Computed values

Co2 Ni1 Sc3 (space group P4/mmm)
functional: DFT (r2SCAN)
imaginary part of the interband dielectric function at 3 eV: 16
imaginary part of the interband dielectric function at 5 eV: 9.8

Al$_{2}$O$_{3}$ (aluminium oxide) (space group Pm)
functional: DFT (r2SCAN)
density of states effective mass for electrons: 0.45 m_e
conduction-band effective DOS at room temperature: 7.5e+18 cm⁻³
energy difference between the first and second conduction bands: 2.43 eV
hole effective mass: 8.6 m_e
valence band DOS mass: 8.8 m_e
300 K effective density of valence-band states N$_{V}$: 6.5e+20 cm⁻³

Rh5 Ru1 (space group Cmmm)
functional: DFT (r2SCAN)
real part of the relative permittivity at 633 nm: -39
imaginary permittivity ε″ at 633 nm: 38

Nb2 O7 Pb1 Rb2 (space group Imm2)
functional: DFT (r2SCAN)
density of states effective mass for electrons: 3.8 m_e
conduction-band effective DOS at room temperature: 1.9e+20 cm⁻³
energy difference between the first and second conduction bands: 0.00 eV
hole effective mass: 1.9 m_e
valence band DOS mass: 3.3 m_e
300 K effective density of valence-band states N$_{V}$: 1.5e+20 cm⁻³

Au1 Ge1 N2 V4 (space group P$\bar{6}$m2)
functional: DFT (r2SCAN)
vanadium 3d occupation number per atom: 3.8
occupied V 3d band center relative to the Fermi level: -2.59 eV
gold 5d occupation number per atom: 9.6
occupied Au 5d band center relative to the Fermi level: -4.79 eV
germanium 4s occupation number per atom: 1.5
occupied Ge 4s band center relative to the Fermi level: -9.20 eV

Al1 I1 Te1 (space group C2/m)
functional: r2SCAN shifted to the HSE06 gap + spin-orbit coupling
refractive index for 589 nm light polarised at an angle of 57° to the a-axis: 2.36
refractive index at 589 nm at 31° to the c axis: 2.48
n (E ∥ b, λ = 589 nm): 2.50

Au4 Ge1 P10 (space group R3m)
functional: DFT (r2SCAN)
bulk resistivity times mean free path along the axis where the product is largest: 85.3 ×10⁻¹⁶ Ω m²

LiCa2NpN4 (space group I4/mmm)
functional: DFT (r2SCAN)
m$_{e}$*: 6.50 m_e

Ag2 Mg9 Sr1 (space group I4$_{1}$/amd)
functional: DFT (r2SCAN)
spectral width of the hyperbolic regime: 0.00 eV
interband ε$_{2}$ averaged over 800–2500 nm: 56

CeCr3(BO3)4 (space group R32)
functional: r2SCAN+U
magnetic moment at the Ce site: 0.96 μ_B
magnetic moment at the Cr site: 2.43 μ_B

C$_{10}$H$_{22}$PPt (space group P$\bar{1}$)
functional: r2SCAN+rVV10
E$_{coh}$ with spin-orbit coupling: 4.19 eV atom⁻¹

orthorhombic EuScO$_{3}$
functional: r2SCAN shifted to the HSE06 gap
refractive index in the long-wavelength limit: 2.08
high-frequency dielectric constant: 4.33
index of refraction at 589 nm: 2.17
double refraction at long wavelengths: 0.038
optical birefringence at 589 nm: 0.068
Abbe no.: 13